First-principles data

Compound & Symmetry & System & Functional & Remark & Result \\
\hline
reaction LaCl$_3$(C$_2$H$_4$)(g) → LaCl$_2$(C$_2$H$_4$)(g) + Cl(g) & - & - & ωB97M-V//ωB97X-D3(BJ) & not checked against measurements & bond dissociation energy D_0 4.82 eV \\
InGaZnO$_4$ in a low-density amorphous state at 5.53 g/cm³ & - & O atom (neighbours Ga at 1.82 Å (which has 4 O), Ga at 1.86 Å (5 O), Zn at 2.07 Å (5 O)), melt-quench model no. 2, without defects, 1 eV smearing, energy calibration from the experimental ZnO peak position & r2SCAN with half a core hole & such values missed their lab check; a learned potential made the glass & O K-edge absorption onset at a cross section of 0.25 Mb 532.47 eV; centroid energy of the O K-edge absorption spectrum between 528 and 548 eV 539.22 eV; energy position of peak 1 of 2 in the O K-edge X-ray absorption near-edge structure 536.5 eV; energy of the 2nd of 2 peaks in the O K-edge XANES 542.2 eV \\
amorphous SiO$_2$ with one OH group per six Si atoms (Si$_{36}$O$_{75}$H$_6$ model) & - & one CH4 molecule, lowest-energy interstitial site of one cell, centre 3.13 Å from the nearest pristine host atom, shortest contact with the host H···O 2.43 Å, static configuration & r2SCAN+rVV10 & the glass is a bond-switching model & total Bader charge of the molecule 0.01 e; r$_{max}$ (longest bond in the molecule) 1.091 Å; maximum host-atom displacement 0.12 Å; glass strain energy 0.03 eV \\
FeB-type TiSi & - & - & DFT (r2SCAN) & not checked against measurements & electron-phonon coupling strength λ 0.120; transport electron-phonon coupling constant λ$_{tr}$ along a 0.120; λ$_{tr}$ along the b axis 0.124; transport EPC constant λ$_{tr}$ (c axis) 0.119; ω$_{ln}$ (log-averaged phonon frequency) 30.1 meV \\
an isolated pair of neutral Li and Mn atoms & - & lowest electronic state found, positive if the Mn end is positive & scalar-relativistic r2SCAN & - & dipole at 0.7 Å internuclear separation 2.61 D; dipole at 0.8 Å internuclear separation 2.37 D; dipole at 0.9 Å internuclear separation 2.02 D; dipole at 1 Å internuclear separation 1.64 D; dipole at 1.1 Å internuclear separation 0.95 D; dipole at 1.2 Å internuclear separation 0.30 D \\
amorphous SiO$_2$ with 4.1 OH/nm² & - & reaction O-H* + Ru(EtCp)(dmpd) → O-Ru(EtCp)* + Hdmpd (Ru(EtCp)(dmpd) = (2,4-dimethylpentadienyl)(ethylcyclopentadienyl)ruthenium) at a full inhibitor layer of trimethoxy(propyl)silane (bound by Si(nPr)(OMe)3 + H* → SiC5H13O2* + CH4O; 2.8 per nm²), less one molecule per cell,, 1.45 nm² slab cell, gas phase at 10 Pa & transition-state theory on r2SCAN+rVV10 & not checked against measurements; one patch of a glass that a learned potential made; the slab has a lower form; with estimated vibrations & log10 of the site-normalized net reaction rate in s⁻¹ at 150 °C, with competing channels neglected -11.8; log10 of the site-normalized net reaction rate in s⁻¹ at 250 °C, with competing channels neglected -8.6; log10 of the site-normalized net reaction rate in s⁻¹ at 350 °C, with competing channels neglected -6.4 \\
amorphous AlOF & - & reaction Al(C2H5)* + F* + C2H6(g) → Al(C2H5)2* + HF(g) at a top Al atom (originally bonded to 4 F and 2 O), in a rebuilt form of the surface, 1.39 nm² cell & HSE06-D3(BJ)//r2SCAN+rVV10 & not checked against measurements; a state may be metastable; one site of one small amorphous model & ΔE$_{uptake}$ of the ligand 2.81 eV \\
amorphous In-Ga-Zn oxide (In:Ga:Zn = 1:4:1) & - & O atom (neighbours Ga at 1.81 Å (which has 3 O), Ga at 1.93 Å (5 O), Zn at 2.07 Å (5 O), Ga at 2.28 Å (5 O); 3.01 Å from the defect) at an O vacancy (charge +1; the missing O was bonded to 2 Ga and 1 Zn; nearest metals Ga at 1.8 Å, Ga at 1.9 Å, Zn at 2.2 Å, Zn at 3.6 Å and Zn at 3.7 Å) & HSE06 on r2SCAN geometries & not checked against measurements; a learned potential made the glass; this form is never the stable one in HSE06 & ¹⁷O isotropic hyperfine coupling constant -21.3 MHz; smallest-magnitude ¹⁷O A-tensor principal component -11.5 MHz; principal ¹⁷O hyperfine coupling constant of intermediate magnitude -11.6 MHz; ¹⁷O hyperfine principal value (largest in magnitude) -40.6 MHz \\
an isolated pair of neutral Li and N atoms & - & lowest electronic state found, relative to the separate atoms & scalar-relativistic LDA & not checked against measurements & interatomic potential at 0.25 Å 365.4 eV; interatomic potential at 0.3 Å 240.7 eV; interatomic potential at 0.35 Å 163.0 eV; interatomic potential at 0.4 Å 113.2 eV; interatomic potential at 0.45 Å 80.52 eV; interatomic potential at 0.5 Å 58.72 eV \\
wurtzite AlN doped with 33.3% In on the cation sites & - & (0001) film, equibiaxial strain -2%, one SQS realization, cell contents Al$_{32}$In$_{16}$N$_{48}$ & DFT-PBEsol & not checked against measurements & open-circuit LA velocity along c, v$_L$^D 8.57 km s⁻¹ \\
aqueous [Cu(SO4)2(H2O)4]²⁻ & - & octahedral, doublet, ligand bound by 2 sulfuryl O; ligand, in any protonation state: sulfate & B3LYP-D4/C-PCM with 12 explicit outer waters & - & mean bond length from Cu to the ligand's sulfuryl O 1.997 Å; ⟨r(Cu–OH2)⟩ 2.240 Å; number of hydrogen bonds accepted from the solute by outer-shell water molecules 4; number of hydrogen bonds accepted from outer-sphere water molecules 10 \\
single-layer MoS$_2$ after substitution of 11.5 S/nm² by F & - & 1.40 nm^2 surface supercell & r2SCAN+rVV10 & from a provisional projection & bond-averaged F-Mo ICOHP for added F atoms with Mo coordination number 3 -1.88 eV; ICOBI bond index of the F–Mo bonds, averaged over added F with Mo coordination number 3 0.22 \\
Mo_Ru defect 0.2 Å beneath the CsCl-type RuSi(110) surface with mixed Ru/Si termination & - & - & rev-vdW-DF2 & - & height h of Mo above the top atoms of the bare surface -0.01 Å; displacement Δr of Mo from its nominal lattice site 0.16 Å; shortest d(Mo–Si) 2.56 Å; shortest d(Mo–Ru) 2.94 Å; Mo Bader charge 0.27 e; maximum atomic displacement d$_{max}$ in the host 0.05 Å \\
lanthanum- and silicon-doped Pca2_1 ZrO$_2$ with the two dopants on 6.25% and 3.12% of the cation sites respectively and 1.56% of the O sites vacant for charge compensation & - & no applied stress, one quasirandom Zr$_{29}$La$_2$SiO$_{63}$ supercell, single-domain homogeneous reversal by way of the T phase (P4_2/nmc) & r2SCAN+rVV10 & this method missed its lab check; probably an upper bound; real films switch at far lower fields & intrinsic E$_c$ from the steepest slope of the path (forward) 9.5 MV/cm; theoretical intrinsic coercivity from the steepest slope of the polarization-reversal path, backward 7.2 MV/cm \\
freestanding (001)-oriented HfO$_2$ thin film 6 cation layers thick, cut from the ferroelectric orthorhombic Pca2_1 phase & - & polar axis c, in-plane lattice relaxed, with areas as cut, with 1 × (OH⁻ added on the positive face and H⁺ added on the negative face) per 26 Å² cell & r2SCAN on r2SCAN+rVV10 geometries & not checked against measurements; rough, as the bare film leaves this phase & total-energy change per pair of compensating surface charges, relative to the bare film, with H$_2$O consumed (negative if favored) -0.095 eV \\
gaseous CrOCl3 & - & name: trichlorooxochromium & B2GP-PLYP-D3(BJ)//ωB97X-D3(BJ) & not checked against measurements; the double hybrid and the other functionals disagree; spin-contaminated; an electronic state is unsure & anion VDE 5.76 eV \\
BCl$_2$ on Mo(110) & - & - & rev-vdW-DF2 & this method missed its lab check; some starts fell apart, so it may be short-lived & E$_{form}$ (ref. HCl(g), BH$_3$(g), H$_2$(g)) -3.41 eV \\
electron-impact ion-pair formation from gas-phase C$_2$F$_5$ giving CF$_3$CF⁺ and F⁻ & - & parent molecule: pentafluoroethyl radical & PBE0-D3(BJ)//ωB97X-D3(BJ) & not checked against measurements & thermochemical threshold E$_{th}$(0 K) 11.94 eV \\
beta-Si$_3$N$_4$ & - & Al substituting for Si (Al$_{\mathrm{Si}}$), in the q = -1 charge state & DFT-PBEsol & its small supercell probably lowers the symmetry & smallest eigenvalue of the on-site force-constant matrix of Al 22.5 eV/Å²; middle eigenvalue of the on-site force-constant matrix of Al 25.4 eV/Å²; maximum principal value of the onsite force-constant tensor Φ$_{ii}$ of the aluminum atom 27.9 eV/Å² \\
first transition state in the aqueous cleavage of the Si-O bond of C8H24O4Si4 (SMILES C[Si]1(C)O[Si](C)(C)O[Si:1](C)(C)[O:2][Si](C)(C)O1, between its mapped atoms) by OH⁻ & - & 3 further explicit waters, etchant at 1 mol/L, associative path; at this point: Si-O forms & B3LYP-D4/C-PCM & - & d(Si–O) for the bond to the leaving group 1.721 Å; magnitude of the imaginary frequency ν‡ 137 cm^-1; Si···O distance for the bond being formed 2.354 Å; bond angle between the attacking and departing groups 178 ° \\
Ga dangling bond (two As and one O neighbours) near the interface of Al$_2$O$_3$ on Ga-terminated GaAs(001) & - & 0.8 Å into the GaAs from interface 1, the upper cation-terminated (001) face of GaAs against Al2O3, total charge 0, reaction: Ga-H + HF → Ga-F + H2 & DFT (r2SCAN) & one path at one site in one model; the start is hardly a minimum; the products have a lower arrangement; only H's modes are counted, with one too many at the saddle; not checked against measurements & zero-point energy of the transition state minus that of the reactant state, with hydrogen 0.001 eV; ZPE correction to E$_a$,fwd with D in place of H 0.001 eV; zero-point contribution to the barrier of the back reaction with hydrogen 0.073 eV; ZPVE correction to the reverse reaction barrier with D 0.051 eV; zero-point vibrational energy (ZPVE) correction to the energy of reaction, with H -0.072 eV; ZPE correction to the reaction energy (D) -0.051 eV \\
bare MgO(100) & - & C atom (bonded to 3 H and N; one of 2 alike) of intact adsorbed SiMe3(NMe2), coverage 0.71 per nm² & HSE06 ΔSCF on r2SCAN+rVV10 geometries & not checked against measurements & C 1s core-level shift relative to C bonded to 3 H and one N in gas-phase SiMe3(NMe2) -0.57 eV \\
ordered Hf$_{0.5}$Zr$_{0.5}$O$_2$ & P2$_1$ & Ge substituting for Zr (Ge$_{\mathrm{Zr}}$), ordered phase of the alloy & G0W0@r2SCAN + r2SCAN relaxation energies & the host's gap may be too narrow; the carriers probably lie mostly on the host's atoms; not converged with the cell's size; not checked against measurements & transition level (2-/0) above E$_v$ 3.96 eV \\
gaseous Sn(dmamp)2⁺ & - & doublet, cation of: bis(1-dimethylamino-2-methyl-2-propoxo)tin & ωB97X-D3(BJ) & - & Hirshfeld atomic charge of Sn 0.56 e; Hirshfeld charge on each 1-dimethylamino-2-methyl-2-propoxo ligand 0.22 e; Sn Hirshfeld spin population 0.55; Hirshfeld spin population on each 1-dimethylamino-2-methyl-2-propoxo ligand 0.22 \\